compound, symmetry, method, result
Zn2SnSiP4, "I-4, no. 82", MACE-MPA-0 (machine-learned potential), shear modulus (Hill average) 36.26 GPa; Young's modulus (Hill average) 93.73 GPa; elastic constant C11 112.3 GPa; elastic constant C12 55.63 GPa; elastic constant C13 59.37 GPa; elastic constant C33 103.8 GPa
zinc vanadium oxide (Zn2VO4), "C2/m, no. 12", MACE-MPA-0 (machine-learned potential), shear modulus (Hill average) 42.59 GPa; Young's modulus (Hill average) 115.8 GPa; Poisson's ratio (Hill average) 0.359; longitudinal speed of sound in a polycrystal 6.305 km/s; transverse speed of sound in a polycrystal 2.957 km/s; elastic Debye temperature 433.3 K
IrSiTe, "P2_1/c, no. 14", PET-MAD-S 1.6 (machine-learned potential), shear modulus (Hill average) 91.76 GPa; Young's modulus (Hill average) 224.7 GPa; Poisson's ratio (Hill average) 0.224; longitudinal speed of sound in a polycrystal 5.104 km/s; transverse speed of sound in a polycrystal 3.043 km/s; elastic Debye temperature 373.0 K
cesium potassium osmium oxide (CsKOsO4), "I-4, no. 82", PBEsol, shear modulus (Hill average) 4.01 GPa; Young's modulus (Hill average) 11.09 GPa; elastic constant C11 27.28 GPa; elastic constant C12 11.75 GPa; elastic constant C13 11.44 GPa
ZnInGaSe2STe, "P1, no. 1", PET-OMAD-S+D3(BJ) (machine-learned potential), shear modulus (Hill average) 22.46 GPa; Young's modulus (Hill average) 56.97 GPa; highest zone-centre vibration of the computed cell 319.1 cm⁻¹; energy of mixing from ZnInGaSe3Te and ZnInGaS3Te in the P1 structure 1.278 meV/atom; Poisson's ratio (Hill average) 0.268; longitudinal speed of sound in a polycrystal 3.616 km/s
yttrium indium sulfide (YInS2), "R3m, no. 160", MACE-MPA-0 (machine-learned potential), shear modulus (Hill average) 16.48 GPa; Young's modulus (Hill average) 41.55 GPa; elastic constant C11 73.03 GPa; elastic constant C12 20.59 GPa; elastic constant C13 12.76 GPa; elastic constant C33 37.61 GPa
HfNbMo2, Pm, PET-OMat-S (machine-learned potential), shear modulus (Hill average) 49.49 GPa; Young's modulus (Hill average) 135.8 GPa; Poisson's ratio (Hill average) 0.372; longitudinal speed of sound in a polycrystal 4.716 km/s; transverse speed of sound in a polycrystal 2.131 km/s; elastic Debye temperature 274.8 K
Na2OsZnC6N6, "Fm-3m, no. 225", MACE-MPA-0 (machine-learned potential), shear modulus (Hill average) 9.92 GPa; Young's modulus (Hill average) 28.39 GPa; elastic constant C11 104.5 GPa; elastic constant C12 51.74 GPa; elastic constant C44 4.42 GPa; Poisson's ratio (Hill average) 0.432